DFT results

Task: estimate the r2SCAN+rVV10 result for NaBiS<sub>2</sub> (P4<sub>1</sub>2<sub>1</sub>2, No. 92).
Answer: ΔE<sub>f</sub> -0.88 eV/atom